{"compound": "vacancy-ordered double perovskite ZrTl2Cl6", "experiment": "density 4.65 g/cm³", "method": "r2SCAN+rVV10", "mass per unit volume [g/cm^3]": 4.85, "formation energy ΔE_cp relative to the most competing phases [meV atom⁻¹]": -81, "energy of cohesion [eV/atom]": 3.88}
{"compound": "monoclinic InO3H3", "space_group": "Cc", "experiment": "InO3H3 (Im-3): density 4.33 g/cm³", "method": "r²SCAN", "mass per unit volume [g/cm^3]": 4.51, "formation energy ΔE_cp relative to the most competing phases [meV atom⁻¹]": 24, "energy of cohesion [eV/atom]": 3.91}
{"compound": "Cs2Mg3SiAs4", "space_group": "C222", "method": "r²SCAN", "mass per unit volume [g/cm^3]": 3.86, "formation energy ΔE_cp relative to the most competing phases [meV atom⁻¹]": -23, "energy of cohesion [eV/atom]": 2.99}
{"compound": "Li3Fe2O5", "space_group": "C2/m", "method": "r²SCAN", "mass per unit volume [g/cm^3]": 4.16, "energy of cohesion [eV/atom]": 4.70}